First-principles data

Formula & Case & Functional & Remark & Result \\
\hline
BaSi/SiGe(110) interface & - & r2SCAN with HSE06 band edges & - & electron Schottky barrier 0.69 eV; hole Schottky barrier 0.35 eV \\
crystalline IrNi on a HfO2 substrate & - & r2SCAN with HSE06 band edges & a learned potential made the glass; doubtful & hole Schottky barrier 3.064 eV \\
β-Al0.25In0.25Ga1.5O3/β-Al0.5In0.25Ga1.25O3, strained to β-Ga2O3 (010) & - & a dielectric-dependent hybrid with spin–orbit coupling & this method failed a lab check: barrier for holes & VBM of the first layer relative to the second layer -0.079 eV \\
Al3Ti on a ZrO2 substrate & - & r2SCAN meta-GGA & a learned potential made the glass & vacuum WF of the gate electrode with the dielectric removed 4.131 eV; unrelaxed work of separation 2.127 J/m2 \\
GeTe(100) [Fm-3m] deposited on AlP(110) [F-43m] & - & r2SCAN+rVV10 & - & work of separation 0.71 J/m2; minimum atom–atom distance between film and substrate 2.43 Å; interface dipole potential -0.41 eV \\
W5Si3(101) [I4/mcm] deposited on Ti2AlC(0001) [P63/mmc] & - & r2SCAN+rVV10 & - & work of separation 4.63 J/m2; minimum atom–atom distance between film and substrate 2.47 Å; work function of the film minus that of the substrate 0.00 eV \\
Ti2CCl2/PdS2 monolayer & - & r2SCAN+rVV10 with HSE06 band edges & this method failed a lab check: a barrier's change between two contacts, against spectra & electron Schottky barrier 0.722 eV; hole Schottky barrier 1.515 eV \\
CdGeAs2(110) [I-42d]/MgSiAs2(110) [I-42d] interface & - & r2SCAN+rVV10 with dielectric-dependent hybrid r2SCAN band edges & this method missed its lab check & VBM of the film relative to the substrate 0.66 eV; CBM of the film relative to the substrate -0.86 eV \\
anatase-type TiO2(001) covered by Mo(110) & - & r2SCAN+rVV10 with HSE06 band edges & - & electron Schottky barrier 0.10 eV \\
Al0.625Ga0.375N/In0.0625Al0.9375N on In0.0625Al0.9375N(0001) & - & HSE06 with spin–orbit coupling & - & CBM of the second layer relative to the first layer 0.195 eV; theoretical band gap of the first layer 4.623 eV; theoretical band gap of the second layer 4.946 eV \\
RuAl(100) [Pm-3m]/BaS3(001) [P-421m] interface & - & r2SCAN+rVV10 with HSE06 band edges & this method failed a lab check: a barrier's change between two metals on one substrate & electron Schottky barrier 0.70 eV; hole Schottky barrier 1.75 eV \\
erbium impurity on the Ti site at the C49 TiSi2(010)/Si0.5Ge0.5(001) interface & 1.62×10¹⁴ cm⁻² & HSE06 hybrid DFT & an idealized interface; the same calculation in r2SCAN failed its lab check & n-type SBH 0.47 eV; φB,p 0.46 eV \\
Hf3Si2/InAlP2(110) interface & - & r2SCAN with HSE06 band edges & this method failed a lab check: a barrier's change between two contacts on one III–V crystal; this method failed a lab check: a barrier's change between two nitrides or other such compounds on Si or Ge & electron Schottky barrier 0.90 eV; hole Schottky barrier 1.33 eV \\
TiSi-terminated Ti5Si3(0001) covered by W(110) & - & r2SCAN+rVV10 & - & work of separation 4.73 J/m2; effective work of adhesion min(W_sep, 2γ_metal) 4.73 J/m2; angle of contact 78 degrees; interfacial spacing d 1.94 Å \\
Sc in place of Co at the interface of CoSi2(001) on Si(001), with half a plane of Co & 0.84×10¹⁴ per cm² & r2SCAN meta-GGA & another sort of site lies lower; an idealized interface; this method failed its lab check & change in electron barrier height upon doping -0.25 eV \\
Be/InAs(110) interface & - & r2SCAN meta-GGA & - & interfacial energy γ 1.71 J/m2 \\
In0.125Ga0.875As0.25P0.75/AlGaAs (Al fraction 0.6875), strained to GaAs (001) & - & HSE06 with spin–orbit coupling & - & CBM of the second layer relative to the first layer 0.021 eV; VBM of the first layer relative to the second layer 0.134 eV; theoretical band gap of the first layer 1.799 eV; theoretical band gap of the second layer 1.954 eV \\
HfSn on SiGe(110) & - & r2SCAN with HSE06 band edges & this method failed its lab check & electron Schottky barrier 0.40 eV; hole Schottky barrier 0.64 eV \\
Dy0.8Mg0.2O1.4–GaN interface & - & r2SCAN with hybrid band edges & a learned potential made the glass; 4f levels left out & VBM of the semiconductor relative to the insulator 0.941 eV \\
ZrGa2/SiGe(001) interface & - & r2SCAN with HSE06 band edges & this method failed its lab check & electron Schottky barrier 0.32 eV; hole Schottky barrier 0.71 eV \\
ZnGa2S4(100) [I-4]/HfO2(001) [P42/nmc] interface & - & r2SCAN+rVV10 with HSE06 band edges & - & VBM of the film relative to the substrate -0.05 eV; CBM of the film relative to the substrate -2.79 eV \\
Au(111) on ZrO2(110) (polar orthorhombic hafnia structure) & - & r2SCAN+rVV10 & this method failed a lab check: a work of adhesion's change between two substrates & work of separation 1.00 J/m2; effective work of adhesion min(W_sep, 2γ_metal) 1.00 J/m2; angle of contact 101 degrees \\
MoS2(0001) [R3m] deposited on Ba3MgNb2O9(0001) [P-3m1] & - & r2SCAN+rVV10 & - & work of separation 0.44 J/m2; minimum atom–atom distance between film and substrate 2.90 Å; interface dipole potential 1.01 eV \\
Al0.6P0.4O1.16N0.5–4H-SiC interface & - & r2SCAN with hybrid band edges & a learned potential made the glass & VBM of the semiconductor relative to the insulator 1.714 eV \\
crystalline ZrC on a ZrO2 substrate, interfacial oxygen 2 nm⁻² & - & r2SCAN with HSE06 band edges & a learned potential made the glass; doubtful & hole Schottky barrier 4.309 eV \\
CaF2(111) [Fm-3m] deposited on graphene & - & r2SCAN+rVV10 & this method missed its lab check & normal component of the film's electronic dielectric tensor 2.21 \\
AgGaSe2(103) [I-42d]/AgAlSe2(103) [I-42d] interface, lattice match 4 & - & r2SCAN+rVV10 & not checked against measurements & VBM of the film relative to the substrate 0.24 eV; CBM of the film relative to the substrate -0.72 eV \\
AlAsP (P fraction 0.25)/AlGaAs (Al fraction 0.5), strained to GaAs (001) & - & HSE06 with spin–orbit coupling & - & CBM of the second layer relative to the first layer 0.394 eV; VBM of the first layer relative to the second layer -0.379 eV; theoretical band gap of the first layer 1.941 eV; theoretical band gap of the second layer 1.956 eV \\
β-AlIn0.25Ga0.75O3/β-(Al0.625Ga0.375)2O3, strained to β-(Al0.625Ga0.375)2O3 (001) & - & a dielectric-dependent hybrid with spin–orbit coupling & this method failed a lab check: barrier for holes & VBM of the first layer relative to the second layer 0.111 eV \\
HfC on Si(110) & - & r2SCAN meta-GGA & - & interfacial energy γ 1.17 J/m2 \\
Ta0.8Nd0.2O2.3–GaN interface & - & dielectric-dependent PBE0 & a learned potential made the glass; 4f levels left out & theoretical insulator band gap 5.636 eV \\
ScAg/GaAs(110) interface & - & r2SCAN meta-GGA & - & interfacial energy γ -0.94 J/m2 \\